Simulation summary

Compound	Space group	System	Method	Remark	Result
IrSbSe2S	Pnma	-	r²SCAN+rVV10	-	formation energy -0.4 eV/atom
Ag3SiF7	Cm	-	HSE06	-	volume 15 Å³/atom
PdBe3	P63/mmc	-	r2SCAN	-	theoretical band gap 0.0 eV
CrTcSbO6	P-421m	-	r²SCAN+U	-	net magnetic moment 0.0 μB/atom
NaAlVO4	Cmc21	-	PBEsol	-	density 4.17 g/cm³
Cs4ZnAs2	R-3m	-	r2SCAN	-	density 3.86 g/cm³; energy above competing phases -110 meV/atom; cohesive energy 2.01 eV/atom
BaAgSb	P63/mmc	-	r2SCAN	-	density 6.38 g/cm³; energy above competing phases -118 meV/atom; cohesive energy 3.42 eV/atom
AuInP2	C2221	-	r²SCAN+rVV10	-	formation energy -0.1 eV/atom
LaCuO3	Im-3	-	r2SCAN	-	largest atomic moment 0.69 μB; magnetisation 0.00 T; lead of parallel spins over the best other order -62 meV per magnetic atom
TmCrO4	I41/amd	bands: r2scan, kelvin: 600	r²SCAN+DMFT on the frontier bands at 600 K, paramagnetic	4f levels left out; 4f moments left out	paramagnet's gap by DMFT on the frontier bands 2.5 eV; paramagnet's lasting local moment along one axis by DMFT on the frontier bands 1 μB
Tl2GeTe4	I222	-	r²SCAN+rVV10	-	shear modulus 12 GPa; Young's modulus 29 GPa
Tl3Sb2O4F	Cm	-	vdW-DF-cx	-	formation energy -1.2 eV/atom
Li3Ti2V2O8	C2/m	-	r2SCAN	-	volume 10 Å³/atom
Bi2TeO6	P21/c	-	DD-RSH-CAM with spin-orbit coupling	-	theoretical band gap 3.7 eV
ZnMnTiO4	Imma	-	r²SCAN+U	-	theoretical least direct gap 0.63 eV
rhombohedral La2NiMnO6	-	-	r2SCAN	-	density 7.01 g/cm³; energy above competing phases -45 meV/atom; cohesive energy 6.12 eV/atom